First-principles data

Calculations on triclinic Ge2Po2TeS (P-1) (SL with (m, n) = (2, 2)) with r2SCAN+rVV10 (remark: doubtful: it includes the strain energy of another functional's geometry) yield a formation energy of -0.02 eV per atom.

With PBEsol+DMFT, we obtain for Pd2B (I4/mcm) a calculated band gap of 0.00 eV.

Calculations on Ca2Ag3Ga (R-3m) with r2SCAN+SOC (remark: doubtful: it includes the strain energy of another functional's geometry) yield a formation energy of -0.32 eV per atom.

With PET-OMAD-S (machine-learned potential), we obtain for tetragonal Al2MgSe4 (P-42m) a shear modulus (VRH average) of 19.25 GPa, a Young's modulus E in the Hill approximation of 49.84 GPa, an elastic constant C11 of 61.34 GPa, an elastic constant C12 of 44.23 GPa, an elastic constant C13 of 26.42 GPa and an elastic constant C33 of 53.23 GPa.

With r2SCAN, we obtain for LiLaCu2P2 (P-3m1) a V/N of 16.2 Å³ per atom.

Calculations on orthorhombic Cu4PbCaO6 (Pmm2) (SL with (m, n) = (1, 1)) with LDA+U yield an electronic DOS in a window of about ±0.4 eV centered on the Fermi energy of 0.304 states/eV per atom.

With r2SCAN, we obtain for orthorhombic InZrHfMg (Pmma) (SL with (m, n) = (1, 1)) a V/N of 21.5 Å³ per atom.

Calculations on monoclinic ZrHfN (P2/m) with r2SCAN yield an electronic DOS in a window of about ±0.4 eV centered on the Fermi energy of 0.633 states/eV per atom.

Calculations on tetragonal ZnRuY2C (P4/mmm) with r2SCAN-L yield an electronic DOS in a window of about ±0.4 eV centered on the Fermi energy of 0.373 states/eV per atom.

Calculations on orthorhombic SnCsClBr2 (Amm2) with PBEsol yield a D_calc of 4.067 g/cm3, a nearest-neighbor distance averaged over all atoms of 3.045 angstrom, a cell parameter a of 5.482 angstrom, a b of 8.158 angstrom, a unit-cell edge length c of 8.159 angstrom and an avg. distance from Sn to its 3 NNs of 2.788 angstrom.

Calculations on tetragonal Cu2Co8NbTa (P-4m2) (SL with (m, n) = (1, 1)) with LDA yield an electronic DOS in a window of about ±0.4 eV centered on the Fermi energy of 1.346 states/eV per atom, a spin polarization near EF of -38.61 % and a largest local magnetic moment (spin contribution) of 0.624 μB.

Calculations on A15 Mo3Ge (Pm-3n) with RPA@r2SCAN yield a formation energy of -0.17 eV per atom. Experimentally, it has a formation enthalpy of -21 kJ/mol.